* subsurface interstitial O under the Mo/Si-terminated tetragonal MoSi₂(110) surface, the most weakly bound atom of an adsorbed layer of 5.6 O atoms/nm² (3 per cell), with the others left on the surface, most stable site 2.15 to 4.3 Å deep: rev-vdW-DF2 (remark: this method missed its lab check on pure metals) energy relative to O on the surface 3.60 eV
* non-crystalline Ga₂O₃, O atom (bonded to 4 Ga; 3.42 Å from the defect) at an O vacancy holding two H (charge +2; as one H on metal and a hydroxyl; the missing O was bonded to 3 Ga; nearest metals Ga at 1.9 Å, Ga at 2.3 Å, Ga at 2.5 Å, Ga at 2.7 Å and Ga at 2.9 Å): LAK on r²SCAN geometries (remark: such values missed their lab check; a learned potential made the glass) quadrupole coupling C_Q of ¹⁷O 2.33 MHz
* hydroxylated (001) surface of monoclinic HfO₂, bearing 7.6 bridging OH groups per square nanometre, reaction O-H* + HfCl4 → O-HfCl3* + HCl (first ligand exchange), 1.06 nm² cell: HSE06-D3(BJ)//r²SCAN+rVV10 (remark: r2SCAN+rVV10 missed its lab check on barriers; a higher saddle may lie on the way; a lower path may exist; the saddle covers only a later part of the step; the saddle covers only part of the step) reverse barrier (from the adsorbed products) 0.66 eV
* a-GaZnO (Ga:Zn = 5:1), Ga atom (bonded to 4 O; 3.72 Å from the defect) at interstitial H (charge +1; as a hydroxyl; nearest metals Ga at 2.4 Å, Ga at 2.5 Å, Ga at 2.5 Å, Zn at 3.0 Å and Ga at 3.1 Å): HSE06 on r²SCAN geometries (remark: such values missed their lab check; a learned potential made the glass) quadrupole coupling C_Q of ⁷¹Ga -12.2 MHz
* reaction [In(C₃H₄N₂)₂(H₂O)₄]³⁺ + C₃H₄N₂ ⇌ [In(C₃H₄N₂)₃(H₂O)₃]³⁺ + H₂O in aqueous solution, ligand, in any protonation state: imidazole: PBE0-D3(BJ)/SMD//B3LYP-D4 with 12 explicit outer waters (remark: the same calculation in ωB97M-V/SMD missed its lab check; the method's mean absolute error on like measurements is 3.3 log units) log10 of the binding constant at 25 °C 2.5
* intermediate species in the vapor-phase ligand exchange of MoHCl₃ with AlH₃ producing MoH₂Cl₂ and AlH₂Cl, triplet, with both the old and the new bonds: ωB97X-D3(BJ) Al-Cl distance (bond that the reaction forms) 2.28 Å, Al-Cl Mayer bond order (bond that the reaction forms) 0.61
* Al₃Ni₂ (P-3m1), aluminum vacancy hopping, self-diffusion: PBEsol on r²SCAN geometries (remark: not checked against measurements; activation energies built on it missed their lab check) migration barrier (within the (001) plane) 0.55 eV, upper bound on the migration barrier (in all three dimensions) 0.91 eV
* m-zirconia, Os_{Zr} defect, charge 0, spin 1, about C1 symmetry, nucleus: Zr with 7 O at 2.06 to 2.33 Å, 3.36 Å from the atom with the most spin: DD-PBE0 on HSE06 geometries (remark: not checked against measurements) quadrupole coupling eQVzz/h of ⁹¹Zr -26.1 MHz
* disilicon dinitride oxide (Cmc2₁), vanadium at the silicon position, charge +1, atom: N with 2 Si at 1.76 Å and 1 V at 1.77 Å, 1.8 Å from the defect: r²SCAN ΔSCF (remark: such values missed their lab check) core-level N 1s binding-energy shift (relative to the perfect crystal) 0.85 eV, initial-state part of the N 1s shift (relative to the perfect crystal) 1.60 eV, final-state (screening) part of the N 1s shift (relative to the perfect crystal) -0.75 eV
* α-cristobalite SiO2(101) with 4.9 single silanols per nm², band of the bend of OH bonded to Si (mixed with the Si-O stretch of OH bonded to Si; one mode per cell) at the reacting site before the step O-Hf(C5H5)(NMe2)(OH)* + H2O → O-Hf(C5H5)(OH)2* + HNMe2 (earlier: HfCp(NMe2)3 binds at O-H and loses NMe2 as HNMe2, then H2O replaces the grafted group's NMe2 with OH, releasing HNMe2), 1.6 nm² cell: PBEsol (remark: such values missed their lab check in r2SCAN+rVV10) harmonic wavenumber 866 cm-1
* surface reaction Al(CH₃)Cl₂* → AlCl₂* + CH₃* on η2 CuAl(001) (Al/Cu termination, b < c < a setting): harmonic transition-state theory on RPBE//rev-vdW-DF2 log10 of the forward rate constant in s⁻¹ (200 °C) 5.4, log10 of the forward rate constant in s⁻¹ (300 °C) 6.7, log10 of the forward rate constant in s⁻¹ (400 °C) 7.6, log10 of the backward rate constant in s⁻¹ (300 °C, per site at unit coverages) 10.3, log10 of the reaction probability per collision from the gas (300 °C) -0.4
* amorphous InGaZnO4 (cooled at 270 K/ps), In atom (with a share of the trapped electrons; neighbours O at 2.15, 2.22 and 2.33 Å; nearest metal Zn at 3.01 Å; 2.03 Å from the defect) at an O vacancy with one H 4.0 Å away (charge -1; as H on metal; the missing O was bonded to 2 In and 1 Ga; the metals nearest to the vacant site are Zn at 1.7 Å, In at 2.0 Å, In at 2.5 Å, Zn at 3.0 Å and Ga at 3.5 Å): LAK on r²SCAN geometries (remark: such values missed their lab check, which had only other elements; a learned potential made the glass; it may ionize in a larger cell; metals trap two of the electrons, and in HSE06 such forms are almost never as stable as charge +1) quadrupole coupling C_Q of ¹¹⁵In 237 MHz, field-gradient asymmetry η 0.72
* surface reaction SiH₄* → SiH₃* + H* over PtSi(011), Si-terminated, axes b < a < c, with a preadsorbed Si density of 15.8 per nm², 1.58 nm² cell: r²SCAN+rVV10//rev-vdW-DF2 (remark: the same calculation in rev-vdW-DF2 missed its lab check on clean surfaces' barriers; the surface itself rearranges; the layer rearranges into a lower form than its reference; an adsorbed state may be short-lived; the search may have missed a lower arrangement of the layer) reverse activation barrier from the separately adsorbed products 1.75 eV
* freestanding (100)-oriented antipolar Pbca Hf₀.₅Zr₀.₅O₂ thin film with a thickness of 6 cation layers, indexed on a 10.0 × 5.2 × 5.1 Å cell, Hf and Zr in alternate planes, with 1 HCl taken up on each face per 27 Å² cell: HSE06 on r²SCAN+rVV10 geometries (remark: this method missed its lab check; sensitive to the arrangement of H; the k-mesh can miss a band edge) ionisation energy (from the bulk band edge, mean of both faces) 9.14 eV
* SiMe2(NMe2)2 adsorbed on chlorinated rutile TiO2(110), with 2.6 terminal Cl and 2.6 bridging Cl per nm², coverage 0.87 per nm², intact: rev-vdW-DF2//r²SCAN+rVV10 (remark: not checked against measurements; the gap nearly closes, so it's sensitive to the cell and method; depends on the slab's thickness) adsorption energy (negative if bound) -0.90 eV
* cubic boron nitride, C_{B}–Mg_{B} complex, charge +1, spin 1/2, about Cs symmetry, nucleus: B with 4 N at 1.52 to 1.57 Å, 1.52 Å from the atom with the most spin: HSE06 (remark: in a test radical the isotropic part was over 25% off the all-electron value) principal ¹¹B hyperfine value (smallest in size) -15.3 MHz, principal ¹¹B hyperfine value (middle in size) -18.3 MHz, principal ¹¹B hyperfine value (largest in size) -21.2 MHz, core-polarization part of the isotropic ¹¹B hyperfine coupling 1.14 MHz
* elementary step HCOOH* → HCO* + OH* over Mo(110) in the presence of 2.7 preadsorbed N(CH₃)₂ species per nm², 1.12 nm² cell: rev-vdW-DF2 (remark: not checked against measurements) reaction energy (each species adsorbed separately) -1.60 eV
* mono-H-terminated Ge(111), one H per top-layer Ge, etch step (*Ge)SiI3 + I(g) → *Ge• + SiI4(g) (I• breaking the last Si-Ge back bond, from the Si side), 1.25 nm² cell: rev-vdW-DF2//r²SCAN+rVV10 (remark: not checked against measurements; without the halogen atom's spin-orbit coupling) adsorption energy before reaction (negative if bound) -0.46 eV, reaction energy (from the separated reactants to the separated products, at the best site found) -0.41 eV
* beta-silicon nitride, Bi_{Si} defect, charge 0, spin 1/2, about Cs symmetry, nucleus: N with 2 Si at 1.70 Å and 1 Bi at 2.09 Å, 3.32 Å from the atom with the most spin: PBEsol on HSE06 geometries (remark: this charge is never the stable one) isotropic ¹⁴N hyperfine coupling a 32.2 MHz, axial ¹⁴N hyperfine coupling b (A∥ = a + 2b) 4.61 MHz, quadrupole coupling eQVzz/h of ¹⁴N -2.44 MHz, net spin on the atom (in its Voronoi cell) 0.089 electrons
* cleavage of SiH₂Cl₂* into SiH₂Cl* and Cl* on CsCl-structured RuSi(110) with Ru/Si termination and 12.3 preadsorbed O per nm², 0.97 nm² cell: r²SCAN+rVV10//rev-vdW-DF2 (remark: the same calculation in rev-vdW-DF2 missed its lab check on clean surfaces' barriers; the layer has a lower arrangement that the search missed; the surface itself rearranges; the layer rearranges into a higher form than its reference, and a lower one may exist; the search may have missed a lower arrangement of the layer; may include a further rebuilding of the surface; only an estimate, as no saddle converged; it binds differently on the clean surface) energy of the transition state less that on the clean surface, both relative to the gas 2.34 eV
* a-InGaO (In:Ga = 3:1), O atom (neighbours In at 2.12 Å (which has 5 O), In at 2.16 Å (5 O), In at 2.27 Å (5 O), In at 2.34 Å (4 O); 3.14 Å from the defect) at an O vacancy with one H 2.3 Å away (charge -1; as H on metal; the missing O was bonded to 4 In; the metals nearest to the vacant site are Ga at 1.6 Å, In at 2.2 Å, In at 2.3 Å, In at 2.6 Å and In at 3.7 Å): HSE06 on r²SCAN geometries (remark: such values missed their lab check; a learned potential made the glass; it may ionize in a larger cell; metals trap two of the electrons, and in HSE06 such forms are almost never as stable as charge +1) quadrupole coupling C_Q of ¹⁷O -2.41 MHz, field-gradient asymmetry η 0.73
* bare β-Mo₂N-type tetragonal W₂N(001), ordered monolayer of the amine C4H11N (R-NH2 → RNH2*, R = butyl): optB88-vdW on rev-vdW-DF2 geometries (remark: this kind of calculation missed its lab check) packing density with the lowest energy per molecule (out of 3.64 and 5.46) 3.64 molecules/nm²
* OH adsorbed on Rh(211) precovered with 1.7 (EtCp) per nm², 1.78 nm² cell: RPBE//rev-vdW-DF2 (remark: the same calculation in rev-vdW-DF2 missed its lab check on clean surfaces; the clean surface's cell may differ in width) change in adsorption energy from the clean surface (positive if weaker) 0.02 eV
* 4H-silicon carbide (P6₃mc), P_{C}–Hᵢ complex, on the quasi-cubic site of C, net spin 1 μB at charge +1 and 0 μB at charge 0, in a metastable form at charge +1: DD-r²SCAN + one-dimensional multiphonon theory with HSE06 coupling (remark: one charge is never the lowest (negative U); other routes probably dominate; such values missed their lab check badly, and real capture can be far faster) direct multiphonon capture cross-section at 300 K (electron capture at charge +1) 1.4e-23 cm²